Calculated properties

With PET-MAD-S 1.6 (machine-learned potential), we obtain for intermetallic Ti2ZnSn (P4/mmm, No. 123) a Hill shear modulus of 57.90 GPa, an E_VRH of 147.5 GPa, an elastic stiffness constant C11 of 150.0 GPa, an elastic stiffness constant C12 of 77.27 GPa, an elastic stiffness constant C13 of 83.82 GPa and an elastic stiffness constant C33 of 201.7 GPa.
With PET-OMAD-S (machine-learned potential), we obtain for intermetallic HfPd2Al (P63/mmc, No. 194) a Hill shear modulus of 55.93 GPa, an E_VRH of 149.5 GPa, a total energy with respect to the Fm-3m structure of -13.42 meV atom⁻¹, an isotropic Poisson ratio (VRH) of 0.336, a polycrystalline longitudinal sound velocity of 4.646 km s⁻¹ and a transverse wave speed cT in a polycrystalline solid of 2.308 km s⁻¹.
Calculations on PtPdTiZrSi2 (I212121, No. 24) with PET-OMat-S (machine-learned potential) yield a Hill shear modulus of 64.87 GPa, an E_VRH of 169.1 GPa, an ω_max(Γ) of the simulation cell of 332.8 cm-1, an energy of mixing ΔE_mix (reference states: ZrTiPt2Si2 and ZrTiPd2Si2, both in space group P-4m2) of 2.629 meV atom⁻¹, an isotropic Poisson ratio (VRH) of 0.304 and a polycrystalline longitudinal sound velocity of 5.486 km s⁻¹.
With PET-OMat-S (machine-learned potential), we obtain for Mg3Cd2ZnTe6 (P-4m2) a Hill shear modulus of 13.79 GPa, an E_VRH of 36.67 GPa, an elastic stiffness constant C11 of 57.93 GPa, an elastic stiffness constant C12 of 19.06 GPa, an elastic stiffness constant C13 of 30.15 GPa and an elastic stiffness constant C33 of 47.97 GPa.
Calculations on barium zirconium platinum oxide (Ba2ZrPtO6) (Fm-3m, No. 225) with PET-OMat-S (machine-learned potential) yield a Hill shear modulus of 84.51 GPa, an E_VRH of 215.1 GPa, an elastic stiffness constant C11 of 296.4 GPa, an elastic stiffness constant C12 of 87.92 GPa, an elastic stiffness constant C44 of 73.42 GPa and an isotropic Poisson ratio (VRH) of 0.272.
With PET-OMat-S (machine-learned potential), we obtain for zirconium platinum germanide (ZrPtGe) (P63mc, No. 186) a Hill shear modulus of 57.51 GPa, an E_VRH of 151.6 GPa, a total energy with respect to the F-43m structure of 65.06 meV atom⁻¹, an isotropic Poisson ratio (VRH) of 0.318, a polycrystalline longitudinal sound velocity of 4.444 km s⁻¹ and a transverse wave speed cT in a polycrystalline solid of 2.295 km s⁻¹.
With SG4, we obtain for MgPt6Pd (Fm-3m) a Hill shear modulus of 82.83 GPa, an E_VRH of 223.5 GPa, an elastic stiffness constant C11 of 322.1 GPa, an elastic stiffness constant C12 of 209.9 GPa, an elastic stiffness constant C44 of 107.6 GPa and an isotropic Poisson ratio (VRH) of 0.349.
Calculations on indium gallium aluminum arsenide (In3Ga2AlAs6) (P3m1, No. 156) with DFT-PBEsol yield a Hill shear modulus of 30.76 GPa, an E_VRH of 78.99 GPa, an elastic stiffness constant C11 of 103.7 GPa, an elastic stiffness constant C12 of 42.93 GPa, an elastic stiffness constant C13 of 32.04 GPa and an elastic stiffness constant C33 of 127.7 GPa.
Calculations on Be2Zn2TeS3 (Pm) with SevenNet-l3i5+D3(BJ) (machine-learned potential) yield a Hill shear modulus of 33.67 GPa, an E_VRH of 87.15 GPa, an ω_max(Γ) of the simulation cell of 521.4 cm-1, an energy of mixing ΔE_mix (reference states: BeZnTe2 and BeZnS2, both in space group Pmn21) of 57.15 meV atom⁻¹, an isotropic Poisson ratio (VRH) of 0.294 and a polycrystalline longitudinal sound velocity of 5.268 km s⁻¹.
With PET-OMat-S (machine-learned potential), we obtain for lithium strontium antimonide (Li4SrSb2) (R-3m, No. 166) a Hill shear modulus of 23.97 GPa, an E_VRH of 56.69 GPa, an elastic stiffness constant C11 of 74.36 GPa, an elastic stiffness constant C12 of 14.01 GPa, an elastic stiffness constant C13 of 8.25 GPa and an elastic stiffness constant C33 of 60.18 GPa.
Calculations on lead cadmium sulfide (Pb4CdS5) (R-3m, No. 166) with PET-OMAD-S (machine-learned potential) yield a Hill shear modulus of 23.01 GPa, an E_VRH of 60.92 GPa, an elastic stiffness constant C11 of 81.87 GPa, an elastic stiffness constant C12 of 42.51 GPa, an elastic stiffness constant C13 of 47.02 GPa and an elastic stiffness constant C33 of 81.82 GPa.
With PET-OMat-S (machine-learned potential), we obtain for La2FeSn (R3m) (remark: not the ground state) a Hill shear modulus of 19.93 GPa, an E_VRH of 50.29 GPa, an elastic stiffness constant C11 of 82.39 GPa, an elastic stiffness constant C12 of 36.04 GPa, an elastic stiffness constant C13 of 21.35 GPa and an elastic stiffness constant C33 of 33.95 GPa.
With DFT-PBEsol, we obtain for magnesium cadmium telluride (MgCd4Te5) (I-4, No. 82) a Hill shear modulus of 13.50 GPa, an E_VRH of 36.42 GPa, an elastic stiffness constant C11 of 54.87 GPa, an elastic stiffness constant C12 of 30.84 GPa, an elastic stiffness constant C13 of 34.66 GPa and an elastic stiffness constant C33 of 51.00 GPa.
Calculations on Pt6Zn2N (P4/mmm) with SevenNet-0 (machine-learned potential) (remark: doubtful: it relaxed to a cell whose proportions differ from the given one's by over 8%) yield a Hill shear modulus of 53.79 GPa, an E_VRH of 151.7 GPa, an elastic stiffness constant C11 of 574.7 GPa, an elastic stiffness constant C12 of 272.1 GPa, an elastic stiffness constant C13 of 168.3 GPa and an elastic stiffness constant C33 of 315.5 GPa.
With MACE-MPA-0 (machine-learned potential), we obtain for intermetallic Nb4Au (C2/m, No. 12) a Hill shear modulus of 55.78 GPa, an E_VRH of 153.2 GPa, an isotropic Poisson ratio (VRH) of 0.373, a polycrystalline longitudinal sound velocity of 5.133 km s⁻¹, a transverse wave speed cT in a polycrystalline solid of 2.307 km s⁻¹ and a θD^el of 295.5 K.
Calculations on Al6As5Sb (P-4m2, No. 115) with PET-OMAD-S (machine-learned potential) yield a Hill shear modulus of 34.29 GPa, an E_VRH of 87.14 GPa, an elastic stiffness constant C11 of 114.5 GPa, an elastic stiffness constant C12 of 26.96 GPa, an elastic stiffness constant C13 of 48.26 GPa and an elastic stiffness constant C33 of 94.39 GPa.
With PET-MAD-S 1.6 (machine-learned potential), we obtain for Ca2Ag8ZnHg (P-6m2) a Hill shear modulus of 25.72 GPa, an E_VRH of 68.29 GPa, an elastic stiffness constant C11 of 96.81 GPa, an elastic stiffness constant C12 of 45.22 GPa, an elastic stiffness constant C13 of 48.84 GPa and an elastic stiffness constant C33 of 117.6 GPa.
With MACE-MPA-0 (machine-learned potential), we obtain for magnesium cadmium vanadium oxide (MgCdVO4) (Cm, No. 8) a Hill shear modulus of 40.72 GPa, an E_VRH of 108.8 GPa, an ω_max(Γ) of the simulation cell of 688.9 cm-1, an isotropic Poisson ratio (VRH) of 0.336, a polycrystalline longitudinal sound velocity of 5.980 km s⁻¹ and a transverse wave speed cT in a polycrystalline solid of 2.974 km s⁻¹.
With Stillinger-Weber (force field), we obtain for Zn3Hg3SeS3Te2 (Cm, No. 8) a Hill shear modulus of 25.71 GPa, an E_VRH of 68.56 GPa, an ω_max(Γ) of the simulation cell of 415.4 cm-1, an energy of mixing ΔE_mix (reference states: Hg3Zn3Se4Te2 and Hg3Zn3S4Te2, both in space group Cm) of 0.230 meV atom⁻¹, an isotropic Poisson ratio (VRH) of 0.334 and a polycrystalline longitudinal sound velocity of 3.943 km s⁻¹.
Calculations on Pb6SSe4Te (P3m1, No. 156) with PET-OMat-S (machine-learned potential) yield a Hill shear modulus of 22.47 GPa, an E_VRH of 57.47 GPa, an elastic stiffness constant C11 of 71.50 GPa, an elastic stiffness constant C12 of 24.07 GPa, an elastic stiffness constant C13 of 34.56 GPa and an elastic stiffness constant C33 of 60.96 GPa.
With DFT-PBEsol, we obtain for Ga2Al2Sb3As (Pmm2) a Hill shear modulus of 31.12 GPa, an E_VRH of 78.82 GPa, an isotropic Poisson ratio (VRH) of 0.267, a theoretical Vickers hardness (Hv, empirical model) of 4.699 GPa and a polycrystalline longitudinal sound velocity of 4.510 km s⁻¹.
With PET-OMAD-S+D3(BJ) (machine-learned potential), we obtain for cesium rubidium indium iodide (CsRbIn2I6) (Cm, No. 8) a Hill shear modulus of 2.77 GPa, an E_VRH of 7.55 GPa, an isotropic Poisson ratio (VRH) of 0.363, a polycrystalline longitudinal sound velocity of 1.676 km s⁻¹, a transverse wave speed cT in a polycrystalline solid of 0.778 km s⁻¹ and a θD^el of 73.97 K.
Calculations on AgLaOS (Cmme, No. 67) with DFT-PBEsol yield a Hill shear modulus of 25.21 GPa, an E_VRH of 68.42 GPa, an isotropic Poisson ratio (VRH) of 0.357, a polycrystalline longitudinal sound velocity of 4.183 km s⁻¹ and a transverse wave speed cT in a polycrystalline solid of 1.974 km s⁻¹.
With MACE-MPA-0 (machine-learned potential), we obtain for lanthanum cadmium silicide (La2CdSi) (Fm-3m, No. 225) a Hill shear modulus of 11.43 GPa, an E_VRH of 31.75 GPa, an elastic stiffness constant C11 of 53.50 GPa, an elastic stiffness constant C12 of 44.46 GPa, an elastic stiffness constant C44 of 20.87 GPa and an isotropic Poisson ratio (VRH) of 0.389.